DFT (r2SCAN) run on Y3GeC (Pnma) finished: volume per atom = 22.4 A^3/atom
r²SCAN+rVV10 run on C5H5NS (P2_1/c) finished: electron band mass = 3.10 m_e
DFT (r2SCAN) run on Pd6PtAu5 (Cmmm) finished: unscreened Drude plasma frequency ħω_p = 4.98 eV, smallest eigenvalue of the unscreened plasma frequency tensor = 4.48 eV, plasmonic figure of merit −ε′/ε″ at 633 nm = 0.60, opaque-surface solar absorptance α_sol = 32 %, daylight transmittance of a 10 nm film = 27 %, spectral extent of optical hyperbolicity = 0.00 eV
DFT (r2SCAN) run on W2N (P6_3/mmc) finished: reflectivity at 450 nm = 41 %, reflectivity at 550 nm = 46 %, reflectivity at 633 nm = 49 %, reflectivity at 650 nm = 50 %
DFT (r2SCAN) run on In2Zr3OF12 (R-3m) finished: bulk-to-shear modulus ratio = 2.08, longitudinal sound velocity = 4.53 km s⁻¹, transverse sound velocity = 2.45 km s⁻¹, average acoustic velocity = 2.73 km s⁻¹, Debye temp. = 335 K, minimum lattice thermal conductivity κ_min = 0.89 W/(m K)
DFT (r2SCAN) run on HfNi2Cu (I4/mmm) finished: interband ε2 at 0.5 eV = 1.4, interband ε2 at 0.75 eV = 7.4, interband ε2 at 1 eV = 19, interband ε2 at 1.25 eV = 33, interband ε2 at 1.5 eV = 26, interband ε2 at 2 eV = 26
DFT (r2SCAN) run on KCaAsO4 (Cmcm) finished: electron effective mass along a = 0.45 m_e, me*[010] = 0.51 m_e, electron effective mass along [001] = 0.52 m_e
hybrid DFT (HSE06) run on Sm3NiAlS7 (P6_3) (remark: 4f levels left out) finished: theoretical energy band gap = 2.91 eV